With GGA-PBEsol, we obtain for lithium cadmium zinc phosphide (Li₂CdZnP₂) (R3m, no. 160) (+2% equibiaxial strain in (0001)) (remark: doubtful) an average high-frequency dielectric constant of 10.91 and a static refractive index n(0) averaged over directions of 3.303.